Simulation summary

Crystal, System, Functional, Remark, Minimum Ru–Ru bond length [Å], Upper end of the Ru–Ru bond-length range [Å], r(Ru_surf–N_ads) [Å]
Ru(0001) with one hcp-bound O atom per four top-layer Ru atoms (2×2 periodicity), "surface Ru atom (bonded to 9 Ru, and to N of the adsorbate; 1.2 Å below the adsorbate-free surface's top heavy atom) beside reacted NF3 (split into FN (on Ru) and 2 × F (on Ru)), adsorbed at a surface density of 0.99 × 10¹⁴ per cm²", r2SCAN+rVV10, other products may be lower, 2.59, 2.72, 1.97